Computed values

Formula & Symmetry & Case & Functional & Remark & Calculated band gap [eV] & expt. \\
\hline
InScN$_2$ & Cm & - & DFT-PBE & - & 1.8 & - \\
Si3Ge5 & P-43m & - & hybrid DFT (HSE06) & - & 1.0 & - \\
PbP & - & ultrathin sheet & PBE0@PBE & - & 1.6 & - \\
GeO & - & ultrathin sheet & hybrid DFT (HSE06) & - & 3.3 & - \\
HfTi$_2$VO$_8$ & Pmmm & -3% axial strain in the [001] direction & DFT-PBEsol & - & 0.0 & - \\
Sn$_2$SeTe & Amm2 & ε$_{biax}$ = +1.5% in the (001) plane & TPSS & - & 0.4 & - \\
h-BN & P63/mmc & -1% uniaxial strain along [11-20] & HSE06@PBE & - & 4.8 & unstrained BN (hexagonal (α-BN), P63/mmc): band gap = 6.0 eV (approximate) \\
Mg4SnSiO8 & P3m1 & on the lattice of Mg4GeSiO8 & DFT-PBE & - & 3.4 & - \\
WO$_3$ & Pm$\bar{3}$m & - & hybrid DFT (HSE06) & - & 1.6 & WO3 (P21/c): band gap = 2.7 eV (indirect) \\
Ag2GaAlS4 & I-4 & +2.4% biaxial strain in the (001) plane, other dimensions held & r2SCANh+D4 & - & 2.5 & - \\
GaTe & R3m & - & HSE06@PBE & - & 0.5 & GaTe (layered, C2/m): band gap = 1.8 eV (0 K) \\
In$_2$PAs & P$\bar{4}$m2 & ε$_{biax}$ = +1% in the (001) plane & PBE+D3(BJ) & doubtful: so small a gap may close between the k-points & 0.0 & - \\
Pb$_3$TeO$_6$ & P2$_1$/m & - & DFT (LDA) & - & 1.3 & - \\
BiSb & R3m & +4.5% axial strain in the [0001] direction & PW91 & - & 0.0 & - \\
Na2ZnHfO4 & C2/m & +2.4% shear strain between [010] and [100] & DFT (LDA) & - & 2.9 & - \\
SnSb$_2$O$_6$ & R3 & +1% axial strain in the [11$\bar{2}$0] direction & PBE+D3(BJ) & - & 1.3 & - \\
Li2H2PCl & Pm & - & optB88-vdW & - & 0.0 & - \\
HFeO$_2$ & Pmn2$_1$ & - & rSCAN & - & 0.0 & - \\
Bi$_2$VAsO$_8$ & I$\bar{4}$ & - & GW (G₀W₀@PBE) & - & 3.9 & - \\
YAlN$_2$ & P4/mmm & - & HSEsol & - & 1.6 & - \\
rhombohedral CsGeCl3 & R3m & on the lattice of CsGeBr3 & GW (G₀W₀@PBE) & - & 3.8 & - \\
Pt$_4$Ni$_4$Ge$_3$Si$_5$ & Pm & uniaxial strain ∥ [010]: +3.6%, transverse dimensions constant & DFT-PBEsol & - & 0.0 & - \\
Mo$_2$SSe$_3$ & P3m1 & - & rev-vdW-DF2 & - & 0.8 & - \\
SnPBr & P3m1 & on the lattice of SnAsBr & rVV10 & - & 0.3 & - \\
InGa5P3As3 & Pm & +1% uniaxial strain along [001] & PBE0@PBE & - & 2.1 & - \\
RuSi$_2$ & Fm$\bar{3}$m & - & PBEsol+SOC & - & 0.0 & - \\
CdF$_2$ & P3$_1$21 & - & HSE06@PBE & - & 4.3 & CdF2 (Fm-3m): band gap = 8.0 eV (approximate) \\
LaPbAlTiO$_6$ & P4$_2$/mmc & ε$_{biax}$ = -3% in the (001) plane & DFT (LDA) & - & 2.0 & - \\
NaLiS$_2$ & P6$_3$/mmc & - & PBE0@PBE & - & 2.7 & - \\
Li$_2$SnF$_6$ & P$\bar{3}$1m & - & PBE+D3 & - & 5.0 & - \\
NbTe$_2$ & R3m & using the MoTe$_2$ cell parameters & r2SCAN+rVV10 & - & 0.0 & unstrained NbTe2 (phase not stated): band gap = 0 eV (metallic, no gap) \\
Pb2ZrSnO6 & Pmm2 & - & HSE06@PBE & - & 3.4 & - \\